Calculated properties

With DFT (PBEsol), we obtain for CuZnHgBSe4 in I-4, no. 82 (+0.5% uniaxial deformation along [100]) an energy relative to the unstrained cell of 0.109 meV/atom and a uniaxial stress, positive in tension of 0.282 GPa.
With PET-OMAD-S+D3(BJ) (machine-learned potential), we obtain for Hg2Be4SeTe5 in P3m1, no. 156 (remark: without LO-TO splitting) a highest zone-center phonon frequency of 537 cm⁻¹.